Simulation summary

## clean Ge(001)-(2×1) surface, reaction Si2H6(g) → SiH3* + SiH3* (dissociative adsorption; the two halves go to the two atoms of one dimer) at whichever two nearby dimer atoms give the lowest path (bare Ge and bare Ge), in-plane supercell area 2.56 nm²
r2SCAN+rVV10 results
length of the new Si-Ge bond in the product (shorter of two): 2.37 Å
length of the new Si-Ge bond in the product (longer of two): 2.38 Å